Calculated properties

Crystal	Space group	System	Functional	E_surf [J/m2]
Ga2GeSiO7	Cm, no. 8	(010)-oriented surface, film thickness 8.2 Å	DFT-PBEsol	1.05